Simulation summary

Crystal, System, Theory, Remark, Result
the gas-phase ligand exchange IrCl3 + SiH2I2 → IrCl2I + SiH2ClI, -, ωB97X-D3(BJ), -, "ΔS‡(298 K, 1 bar) from separated reactants on the triplet surface -187.6 J/(mol K); ZPE term in the triplet-channel enthalpy barrier referenced to infinitely separated reactants 3.7 kJ/mol"
gas-phase protonolysis MoOF₄ + (CH₃)₂NNH₂ → MoO(CH₃N(CH₃)NH)F₃ + HF, -, ωB97X-D3(BJ), -, molar activation entropy from infinitely separated reactants along the singlet reaction path at 1 bar and 298 K -192.9 J/(mol K); change in zero-point energy on going from the free reactants to the singlet transition state -1.9 kJ/mol
gas-phase abstraction MoHCp(CO)3 + CH3 → MoCp(CO)3 + CH4, -, ωB97X-D3(BJ), -, activation entropy at 298 K and 1 bar relative to the separated reactants on the doublet surface -117.9 J/(mol K); ZPVE term in the enthalpy barrier for the doublet channel with respect to infinitely separated reactants 3.6 kJ/mol
vapor-phase conversion of Mo(CH₂CHCH₂)₄ and Si₂H₆ into MoH(CH₂CHCH₂)₃ and CH₂CHCH₂SiH₂SiH₃ by exchange of ligands, -, ωB97X-D3(BJ), -, molar activation entropy from infinitely separated reactants along the singlet reaction path at 1 bar and 298 K -151.2 J/(mol K); change in zero-point energy on going from the free reactants to the singlet transition state 3.2 kJ/mol
addition reaction Ta((CH₃)₃CN)(N(CH₃)₂)3(g) + Si₂H₆(g) → Ta(SiH₃NC(CH₃)₃)(N(CH₃)₂)3(SiH₃)(g), -, ωB97X-D3(BJ), -, molar activation entropy from infinitely separated reactants along the singlet reaction path at 1 bar and 298 K -203.1 J/(mol K); change in zero-point energy on going from the free reactants to the singlet transition state 11.4 kJ/mol
gas-phase abstraction from RhH(CO)₄ by CF₃ to form Rh(CO)₄ and CHF₃, -, ωB97X-D3(BJ), -, activation entropy at 298 K and 1 bar relative to the separated reactants on the doublet surface -143.1 J/(mol K); ZPVE term in the enthalpy barrier for the doublet channel with respect to infinitely separated reactants -0.5 kJ/mol
gas-phase protolytic ligand exchange between AlH(CH₃)₂ and (CH₃)₃CNH₂ forming Al((CH₃)₃CNH)(CH₃)₂ and H₂, -, ωB97X-D3(BJ), -, molar activation entropy from infinitely separated reactants along the singlet reaction path at 1 bar and 298 K -180.3 J/(mol K); change in zero-point energy on going from the free reactants to the singlet transition state -3.6 kJ/mol
gas-phase abstraction Ru(CH2CHCH2)2(cod) + OH → Ru(cyclo[CH2CH2CHCHCH2CHCHCH])(CH2CHCH2)2 + H2O, "cod: 1,5-cyclooctadiene", ωB97X-D3(BJ), -, activation entropy at 298 K and 1 bar relative to the separated reactants on the doublet surface -122.5 J/(mol K); ZPVE term in the enthalpy barrier for the doublet channel with respect to infinitely separated reactants 0.5 kJ/mol
the gas-phase ligand exchange Si(CH3)2(OCH3)2 + Al(CH3)3 → Si(CH3)3(OCH3) + Al(CH3O)(CH3)2, -, ωB97X-D3(BJ), -, molar activation entropy from infinitely separated reactants along the singlet reaction path at 1 bar and 298 K -219.7 J/(mol K); change in zero-point energy on going from the free reactants to the singlet transition state 12.2 kJ/mol
gas-phase protolysis Pt(MeCp)(CH3)I2 + HI → Pt(MeCp)I3 + CH4, -, ωB97X-D3(BJ), -, molar activation entropy from infinitely separated reactants along the singlet reaction path at 1 bar and 298 K -152.5 J/(mol K); change in zero-point energy on going from the free reactants to the singlet transition state -1.2 kJ/mol
gas-phase HBr activation by RhCl₃ through oxidative addition to yield RhHBrCl₃, -, ωB97X-D3(BJ), a ground state's spin is unsure, "ΔS‡(298 K, 1 bar) from separated reactants on the triplet surface -127.6 J/(mol K); ZPE term in the triplet-channel enthalpy barrier referenced to infinitely separated reactants 1.5 kJ/mol"
gas-phase protolytic ligand exchange between RhCl₃ and CH₃C(O)OH forming Rh(CH₃C(O)O)Cl₂ and HCl, -, ωB97X-D3(BJ), a ground state's spin is unsure, "ΔS‡(298 K, 1 bar) from separated reactants on the triplet surface -164.9 J/(mol K); ZPE term in the triplet-channel enthalpy barrier referenced to infinitely separated reactants -11.3 kJ/mol"